DFT results

According to DFT (r2SCAN), the neutral Ag vacancy (VAg) in intermetallic Sc₂PdAg in Fm3̄m (32 atoms per supercell) has a mean outward shift of the defect site's first shell of neighbours of -0.083 Å and a largest shift of a host atom of 0.083 Å. According to DFT (r2SCAN), the (11-20) surface of anti-CdCl2-type Cs2O in R-3m (10.3 Å film) has a surface energy of 0.24 J/m². At the DFT (r2SCAN) level, the (11-20) surface of CaHgI2 in R-3m (6.6 Å film) shows a surface energy of 0.23 J/m². At the DFT-PBEsol level, a (0 1 0)-oriented Cs₂Zn₂STe₂ surface in C2/m (11.0 Å thin film) shows an ionization energy of 4.48 eV. According to r2SCAN+rVV10, a neutral Ga self-interstitial (Gaᵢ) in InCrGaF₆ (indium chromium gallium fluoride) in C2 (pure-element reservoirs, 27-atom supercell) (remark: doubtful: it includes the strain energy of another functional's geometry) has a formation energy of 1.14 eV. At the r2SCAN+SOC level, a (0 0 1)-oriented intermetallic TiNb₂Mo₆ surface in P1̄ (15.1 Å thin film) (remark: doubtful: it includes the strain energy of another functional's geometry) shows a surface energy of 3.02 J/m². According to DFT (r2SCAN), a (1 0 0)-oriented intermetallic SrTaIr surface in P4/nmm (4.5 Å thin film) has a surface energy of 1.34 J/m². At the SG4 level, the (110) surface of Mg3Y4Ru2 in P2/m (6.8 Å film) (remark: doubtful: it includes the strain energy of another functional's geometry) shows a surface energy of 1.22 J/m². At the DFT (r2SCAN) level, substitutional Ni on the Rh site (NiRh) in Li₃RhH₄ (lithium rhodium hydride) in Cmcm (1/8 substitution) shows a lattice constant a of 3.775 Å, a lattice constant b of 8.846 Å, a lattice constant c of 8.736 Å, a mean distance from the doped site to its 4 nearest neighbours of 1.512 Å and a change in volume per atom of -0.427 %. At the SevenNet-0 (machine-learned potential) level, the (101̄0) facet of Rb₂PuCl₆ (rubidium plutonium chloride) in P3̄m1 (6.3 Å thin film) shows a surface energy of 0.08 J/m². At the SCAN+rVV10 level, the (1 1 0) facet of Cs₂TcBr₆ (cesium technetium bromide) in Fm3̄m (14.8 Å thin film) shows a computed band gap of 0.00 eV. According to DFT (LDA), Rb₂SiH₅F in I4mm has a hole mass (harmonic mean over directions) of 1.396 m_e. At the DFT (LDA) level, ordered Hf₀.₂₅Zr₀.₇₅CoNiIn in P4̄3m (remark: doubtful) shows a formation energy of -0.38 eV per atom. At the MACE-MPA-0 (machine-learned potential) level, Mg2AgPd3Al4 in P1 shows a shear modulus (Hill average) of 27.85 GPa, a Young's modulus (Hill average) of 74.65 GPa, a highest zone-centre vibration of the computed cell of 355.1 cm⁻¹, a Poisson's ratio (Hill average) of 0.340, a longitudinal speed of sound in a polycrystal of 4.456 km/s and a transverse speed of sound in a polycrystal of 2.194 km/s. According to HISS+SOC, the (010) surface of Ag2HgSiSe3Te in Cm (8.3 Å film) has a computed band gap of 2.38 eV. According to DFT-PBEsol, a neutral Ti-on-Ta antisite in TiTa2NbMo4 in R-3m (32-atom cell, from the pure elements) has a formation energy of 0.35 eV.